{"compound": "CaBGeP", "system": "(100)-cut slab, ~8 Å thick, indexed on the ordered crystal's axes, outermost Ge replaced by Pb", "method": "DFT-PBE", "workfunction [eV]": 3.58}